Compound & Space group & Method & Remark & Result \\
\hline
LuP5Y4 & I4/m, tetragonal & OFR2 & - & cell volume per atom 22.0 A^3/atom \\
Hf3VS2Se6 & P3m1 & LDA & doubtful: it includes the strain energy of another functional's geometry & heat of formation -1.26 eV/atom \\
Ge2H8N2 & P21/c, monoclinic & HSE06+D3 & - & calculated minimum direct band gap 4.176 eV \\
vacancy-ordered double perovskite cesium hexabromoplatinate(IV) & Fm-3m, cubic & MACE-MPA-0 (machine-learned potential) & - & bulk elastic modulus 10 GPa \\